DFT results

InSb2Te4 (space group R-3m), compare: mixture by RPBE against the same mixture relaxed again → RPBE reaction energy for formation from the competing phases 51 meV atom⁻¹
Li3Ni4Ge2 (space group P-3m1), compare: mixture by RPBE against the same mixture relaxed again → RPBE reaction energy for formation from the competing phases 11 meV atom⁻¹
Zr4CN3 (space group R-3m), compare: mixture by RPBE against the same mixture relaxed again → RPBE reaction energy for formation from the competing phases 11 meV atom⁻¹
LaMgSn2 (space group I-42m), compare: mixture by RPBE against the same mixture relaxed again → RPBE reaction energy for formation from the competing phases -9 meV atom⁻¹
Ba(BF4)F (space group Pmn2_1), compare: mixture by RPBE against the same mixture relaxed again → RPBE reaction energy for formation from the competing phases 8 meV atom⁻¹
TiNb12Sn3 (space group Pmmm), compare: mixture by RPBE against the same mixture relaxed again → RPBE reaction energy for formation from the competing phases -1 meV atom⁻¹
tau-boride Ti3Co20B6, compare: mixture by RPBE against the same mixture relaxed again → RPBE reaction energy for formation from the competing phases 4 meV atom⁻¹
Sr2Mg12Pt7 (space group P-6), compare: mixture by RPBE against the same mixture relaxed again → RPBE reaction energy for formation from the competing phases -7 meV atom⁻¹
SrAu2Ga (space group Pnma), compare: mixture by RPBE against the same mixture relaxed again → RPBE reaction energy for formation from the competing phases 30 meV atom⁻¹
CaSc2O4 (space group Pnma), compare: mixture by RPBE against the same mixture relaxed again → RPBE reaction energy for formation from the competing phases 4 meV atom⁻¹
Hf5BN4 (space group I4/m), compare: mixture by RPBE against the same mixture relaxed again → RPBE reaction energy for formation from the competing phases 1 meV atom⁻¹
orthorhombic Lu2W3O12, compare: mixture by RPBE against the same mixture relaxed again → RPBE reaction energy for formation from the competing phases -165 meV atom⁻¹
Zr4GaN2 (space group Cmcm), compare: mixture by RPBE against the same mixture relaxed again → RPBE reaction energy for formation from the competing phases 28 meV atom⁻¹
PrNb2Ir2 (space group I4/mmm), compare: mixture by RPBE against the same mixture relaxed again → RPBE reaction energy for formation from the competing phases -39 meV atom⁻¹
mullite-type Bi2Fe4O9, compare: mixture by RPBE against the same mixture relaxed again → RPBE reaction energy for formation from the competing phases -50 meV atom⁻¹
Ta4N5 (space group I4/m), compare: mixture by RPBE against the same mixture relaxed again → RPBE reaction energy for formation from the competing phases 42 meV atom⁻¹